When the (1 1 0) surface plane of ScZrTa3C5 (I4mm) is calculated with r²SCAN, the work function is 3.57 eV.

When Sr8Ru4WTeO24 (P2/m) is calculated with r²SCAN, the gain of a spin spiral over the lowest collinear order is 1.0 meV per magnetic atom.